Calculated properties

Task: estimate the GGA-PBE result for HgZnGa4S8 in C2, no. 5 (at 1.5 GPa).
Answer: calculated band gap 1.7 eV

Q: What does SCAN give for wurtz-stannite AgCd2GaS4 (remark: doubtful: it includes the strain energy of another functional's geometry)?
A: The formation energy is -0.7 eV/atom.

Task: estimate the r²SCAN result for Ir2GeSi2 in I4/mmm.
Answer: density of states within about 0.2 eV of the Fermi level 0.351 states/eV per atom

Q: What does SevenNet-0 (machine-learned potential) give for SnSi2Ge3 in Imm2, no. 44 (uniaxial strain ε = -0.5% along [001]) (remark: without LO-TO splitting)?
A: The highest zone-center phonon frequency is 336 cm-1.